Computed values

PBEsol gives cubic MgAgCdSn [F4̄3m, no. 216] a density of 7.192 g/cc, an average nearest-neighbour interatomic distance of 3.009 angstrom, a cell length a of 6.949 angstrom and an average Cd-site bond length (8 nearest neighbors) of 3.009 angstrom.
PBEsol predicts that orthorhombic La₃Si₇ [Cmmm, no. 65] has a density of 4.821 g/cc, an average nearest-neighbour interatomic distance of 2.822 angstrom, a cell length a of 4.020 angstrom, a unit-cell edge length b of 25.36 angstrom, a length of lattice vector c of 4.145 angstrom and a first-shell ⟨d⟩ at the Si site of 2.927 angstrom.
r²SCAN gives Pb2GeSn [P-4m2] a density of 7.134 g/cc, an average nearest-neighbour interatomic distance of 2.810 angstrom, a cell length a of 4.633 angstrom, a length of lattice vector c of 6.568 angstrom and an average Pb-site bond length (4 nearest neighbors) of 2.841 angstrom.
r²SCAN predicts that TaRe3S4Te4 [R3m] has a density of 8.535 g/cc, an average nearest-neighbour interatomic distance of 2.498 angstrom, a cell length a of 7.099 angstrom, a length of lattice vector c of 18.43 angstrom and an average Ta-site bond length (3 nearest neighbors) of 2.362 angstrom.